## cubic CdO(100) on a rhombohedral Al2O3(0001) substrate
r2SCAN+rVV10 with HSE06 band edges results
VBM of the film relative to the substrate: 1.71 eV
CBM of the film relative to the substrate: -5.61 eV

## hexagonal Ti(0001) deposited on tetragonal AlInAs2(100) [zincblende (110)]
r2SCAN+rVV10 results
shortest film–substrate distance: 2.44 Å
interfacial dipole: -0.149 eV

## tetragonal Zn3P2(100) deposited on cubic MgSe(100), fit 2
r2SCAN+rVV10 results
work of separation: 0.813 J m-2
shortest film–substrate distance: 2.51 Å
interfacial dipole: 1.15 eV

## orthorhombic GeS(001) on a cubic TiCoSb(110) substrate
r2SCAN+rVV10 with HSE06 band edges results
VBM of the film relative to the substrate: 0.151 eV
CBM of the film relative to the substrate: 0.440 eV

## trigonal Nd2O2S(0001) on a cubic BaSnO3(100) substrate
r2SCAN+rVV10 with HSE06 band edges results
remark: 4f levels left out
VBM of the film relative to the substrate: 1.46 eV
CBM of the film relative to the substrate: 2.76 eV

## Fm-3m CaSe(100) on I-42d CuInSe2(110), fit 2
r2SCAN+rVV10 with HSE06 band edges results
VBM of the film relative to the substrate: -0.902 eV
CBM of the film relative to the substrate: 1.20 eV

## monoclinic Nb2Se(001) deposited on hexagonal Mg(0001), fit 3
r2SCAN+rVV10 results
work of separation: 1.08 J m-2
shortest film–substrate distance: 2.78 Å
CPD: -0.224 eV

## Im-3m Na(100) on I4/m Ti4O5(001)
r2SCAN+rVV10 results
work of separation: 0.623 J m-2
shortest film–substrate distance: 2.29 Å
CPD: 0.641 eV